Simulation summary

[B3LYP] CsGeB3O7 (Pna21), on the r2SCAN structure: calculated direct band gap = 6.97 eV [experimental value: band gap 5.76 eV]
[HSEsol] CsGdZnTe3 (Cmcm): spin moment of gadolinium = 7.04 Bohr magnetons